First-principles data

Calculations on the reaction [C6H6N]* + HfCl4 → Cl* + [C6H6N]HfCl3 at a full inhibitor layer of aniline (bound by aniline + OH* → C6H6N* + H2O; 4.2 per nm²) on amorphous HfO2 with 6.7 OH/nm² (surface cell area 1.19 nm², p = 10 Pa) with transition-state theory on optB88-vdW//r2SCAN+rVV10 (remark: not checked against measurements; from a constrained structure, not a true saddle; one patch of a glass that a learned potential made; with estimated vibrations) yield a log10 of net reaction events per site per second at 150 °C, disregarding competing reactions of -8.3, a log10 of net reaction events per site per second at 250 °C, disregarding competing reactions of -7.2 and a log10 of net reaction events per site per second at 350 °C, disregarding competing reactions of -6.3.
With DFT (r2SCAN), we obtain for an O atom (bonded to 2 In and 2 Zn; to 2 In and 1 Zn without the defect; 3.33 Å from the defect) at interstitial H (charge -1; as a hydroxyl; nearest metals Zn at 2.2 Å, Zn at 2.4 Å, In at 2.6 Å, In at 2.6 Å and In at 2.7 Å) in non-crystalline In-Zn oxide of metal composition In:Zn = 1:1 (remark: such values missed their lab check; a learned potential made the glass; metals trap two of the electrons, and in HSE06 such forms are almost never as stable as charge +1; includes a lasting rearrangement of the glass) a NQCC C_Q for ¹⁷O of -3.74 MHz and a ηQ of 0.18.
With PBE0-D3(BJ)//ωB97X-D3(BJ), we obtain for the gas-phase dissociative ionization e⁻ + SiMeEt → SiEt⁺ + CH3 + 2 e⁻ (remark: not checked against measurements) a thermodynamic energy threshold E_thr at 0 K of 9.87 eV.
Calculations on an inhibitor layer of trichloro(propyl)silane (bound by Si(nPr)Cl3 → SiC3H7* + 3 Cl*) on clean W(110) surface (1.48 nm² supercell) with rev-vdW-DF2//r2SCAN+rVV10 (remark: r2SCAN+rVV10 missed its lab check on layers' densities and losses) yield a reaction energy per newly adsorbed molecule as the surface density rises from 0 to 0.7 molecules/nm² of -4.98 eV and a reaction energy per newly adsorbed molecule as the surface density rises from 0.7 to 1.3 molecules/nm² of -4.72 eV.
Calculations on single Mn adatom on a free-standing pristine 1T-SnS2 monolayer (transition state for permeation through the layer) with r2SCAN+rVV10 yield an energy penalty for distorting the sheet of 3.30 eV.
With DFT (r2SCAN), we obtain for S at the coincidence boundary between Cu (111) and hexagonal wurtzite AlN (000-1) terminated by N (one impurity atom per 0.72 nm², near-coincidence match of 13:9 surface cells, in-plane rotation 13.9°, misfit accommodated by straining AlN -2.2% and -2.2%) (remark: not checked against measurements; an idealized interface, with no sites tried inside the AlN; the fracture surfaces are metastable; the conductor would break within itself first; includes a transfer of charge that parted faces wouldn't have) a surface segregation energy, substitutional solute in bulk Cu to the AlN fracture surface, negative if bound of -2.29 eV.
With r2SCAN ΔSCF on r2SCAN+rVV10 geometries, we obtain for an O atom (in a molecule with no bond to the surface; bonded to H and C; donating an H bond to O) of intact adsorbed CF3COOH on amorphous SiO2 with 4.1 OH groups/nm² (at a coverage of 0.69/nm²) (remark: not checked against measurements; one small patch, and a learned potential made the glass; the surface is metastable, as it has a lower form) a XPS chemical shift of O 1s vs. O bonded to H and C in the free CF3COOH molecule of -1.25 eV, an initial-state part of the O 1s shift (relative to O bonded to H and C in gaseous CF3COOH) of -0.12 eV and a final-state (screening) part of the O 1s shift (relative to O bonded to H and C in gaseous CF3COOH) of -1.13 eV.
Calculations on the Si–N bond-breaking reaction between H2PO4⁻ and a cluster mimicking silicon nitride (Si(NH2)3-N(SiH3)2) under aqueous conditions (1 M etchant, 3 more waters treated explicitly, associative channel) with ωB97M-V/C-PCM//B3LYP-D4 (remark: this method missed its lab check; probably overstates the barrier, as another protonated group would leave first; ωB97M-V's Si-N barriers are far below those from measured etch rates) yield an overall free-energy barrier ΔG‡ (25 °C, largest climb from the reactants or any earlier minimum, even an off-pathway one) of 50.8 kJ/mol and a decadic logarithm of the Eyring–Polanyi rate per bond in s⁻¹ at 25 °C with etchant at 1 mol dm⁻³ of 3.9.
Calculations on the etch step HBr(g) → Br (on 1 Ge) + H (on 1 O) (HBr splitting its H-Br bond, starting over Ge and O) on pristine rutile GeO2(110) (1.07 nm² surface cell) with r2SCAN+rVV10 (remark: sensitive to the slab's thickness; charges from the smooth valence density) yield a sum of the Bader charges of the atoms from the gas phase (products adsorbed) of 0.21 e.
With DFT (r2SCAN), we obtain for an O atom (bonded to 1 In and 2 Ga; 2.02 Å from the defect) at an O vacancy (charge +2; the missing O was bonded to 1 In and 2 Ga; nearest metals In at 2.0 Å, Ga at 2.7 Å, Ga at 3.0 Å, Ga at 3.2 Å and Ga at 3.7 Å) in amorphous InGaZnO4 of low density (4.75 g/cm³) (remark: not checked against measurements; a learned potential made the glass; includes a lasting rearrangement of the glass; without the cell's charged background, about 0.2 eV higher per unit of positive charge; with the core hole its sign may differ) an initial-state O 1s core-level binding energy shift relative to the O average in the defect-free film of 0.31 eV and an O 1s binding energy shift in the initial-state approximation, relative to the same atom without the defect of 0.44 eV.
Calculations on AlH(N(CH3)2)2 adsorbed on the mixed Al/Co termination of CoAl(110) with rev-vdW-DF2 (remark: this method missed its lab check; some starts fell apart, so it may be short-lived) yield a chemisorption or physisorption energy (negative if bound) of -3.30 eV and a formation energy taking Al(s), CH4(g), NH3(g) and H2(g) as the reference states of 0.35 eV.
Calculations on a Si atom (bonded to 3 O at 1.64 to 1.67 Å and 1 Si at 2.49 Å; 1.5 Å from the defect's centre; 5.5 Å into the amorphous SiO2 from the interface) at an O vacancy (charge 0; 4.4 Å into the amorphous SiO2 from the interface) in a stack of a-SiO2 on a-InGaZnO4 (model 2) with hybrid DFT (HSE06) (remark: one small model of the interface) yield a ground-state IAO charge of Si of 1.31 e.
Calculations on the 180° domain wall on (010) in polar orthorhombic (Pca21) Zr0.986Si0.014O2 (tetragonal order parameter not reversed, polar layers in phase, one randomly generated arrangement with 216 sites) with r2SCAN+rVV10 yield a mean bond length dav of Zr away from the domain wall of 2.161 Å, a mean bond length dav of Si away from the domain wall of 1.779 Å and a Zr mean bond length (domain wall) of 2.196 Å.
With scalar-relativistic ωB97M-V, we obtain for an isolated system of one neutral hydrogen atom and one neutral selenium atom (lowest electronic state obtained, classical binary collision, repulsive part of the potential only, energy in the centre-of-mass frame) (remark: not checked against measurements) a diffusion cross-section Q⁽¹⁾ at E = 100 eV of 0.908 Å², a diffusion cross-section Q⁽¹⁾ at E = 300 eV of 0.394 Å², a diffusion cross-section Q⁽¹⁾ at E = 1000 eV of 0.138 Å² and a diffusion cross-section Q⁽¹⁾ at E = 3000 eV of 0.0438 Å².
Calculations on the gas-phase reaction PtMe2(tmeda) → PtMe2 + tmeda (tmeda: tetramethylethylenediamine) with ωB97M(2)//PBE0-D3(BJ) (remark: not checked against measurements) yield a bond dissociation enthalpy at 298 K of 240.3 kJ/mol.
Calculations on InGaZnO4 (R3m) with Al on 4% of the In sites (4.9×10²⁰ cm⁻³) (crystal with Ga and Zn in separate layers, periodic array of neutral dopants, at the undoped r2SCAN lattice, no spin-orbit coupling) with TASK on r2SCAN geometries (remark: the same calculation in HSE06 missed its lab check) yield a theoretical shift in bandgap energy from the undoped to the doped crystal (host-like band edges) of 0.006 eV.